First-principles data

1. CoCuIn3 (P3m1, trigonal), tin replacing indium (next to 3 Co and 3 Cu), 1 out of 18: r²SCAN energy of substitution 0.12 eV
2. Ta4MoS3Se7 (Cm): LDA density of states within about 0.4 eV of the Fermi energy 0.560 states/eV per atom
3. InGa4AlP6 (C2, monoclinic): HISS computed maximum bandgap in the neighbourhood of the Fermi energy 2.533 eV, computed energy separation between the highest filled and lowest empty states 2.533 eV
4. (001)-oriented AuCu2 surface (I4_1/amd, tetragonal), 11.5 Å thick: r²SCAN mean nearest-neighbour distance 2.590 Å, film thickness t from the outermost nuclear positions 9.465 Å, shortest interatomic distance d_min 2.544 Å